First-principles data

Crystal; Case; Method; Remark; Energy of the transition state with respect to the separated reactants [eV]; Surface reaction barrier starting from the adsorbed state [eV]; Shift of the transition-state energy by the inhibitor, inhibited less uninhibited surface, each at its best site [eV]
clean ruthenium (0001) surface; "reaction Ru(acac)3 → Ru(acac)2* + acac* (Ru(acac)3 = tris(acetylacetonato)ruthenium) at a full inhibitor layer of butanethiol (bound by BuSH → C4H9S* + ½ H2; 5.7 per nm²), 1.57 nm² cell"; rev-vdW-DF2//r2SCAN+rVV10; "not checked against measurements; a surface atom is drawn up, over an unknown barrier; from a constrained structure, not a true saddle"; 6.40; 7.10; 9.53